Q: What does r2SCAN+rVV10 give for Rb$_3$AuI$_2$ (Immm, no. 71)?
A: The shortest Rb–Au bond length is 3.48 Å and the shortest Rb–I bond length is 3.60 Å.

Q: What does DFT-r2SCAN give for Nb$_4$SnB$_2$P (P$\bar{6}$m2, no. 187)?
A: The shortest Nb–B bond length is 2.26 Å, the shortest Nb–P bond length is 2.56 Å and the shortest Nb–Sn bond length is 2.96 Å.